Within SCAN0, Zn3CdO2SeS [P1] is found to have a theoretical band gap of 2.72 eV. MgHg4Te5 [R3m] was studied in PBEsol, where its volume per atom equals 34.3 Å³/atom. Sc2Ru3In [Cmmm] was studied in HSE06, where its density of states within about 0.2 eV of the Fermi energy equals 0.560 states/eV per atom, its G_Hill equals 78.05 GPa, its E_Hill equals 202.2 GPa, its ν (Hill average) equals 0.295, its isotropic aggregate V_P equals 5.564 km s⁻¹ and its transverse elastic wave velocity in the polycrystal equals 2.999 km s⁻¹. Within mBEEF, AgNiIn2Bi2 [F222] is found to have a ΔH_f of 0.07 eV per atom. Zr2CO [R-3m] was studied in r2SCAN, where its volume per atom equals 12.7 Å³/atom. HfSnSe2Te2 [C2/m] was studied in PBEsol, where its ΔH_f equals -0.62 eV per atom. Within PBEsol, V2NbC2 [C2/c] is found to have a lowest ω_opt(Γ) (< 0 if imaginary) of 195.3 cm⁻¹, a λ of 0.339 and a mean free path of electrons at 300 K of 5.637 nm. TaTi3V2Cu2 [Pmm2] was studied in BEEF-vdW, where its ΔH_f equals 0.04 eV per atom.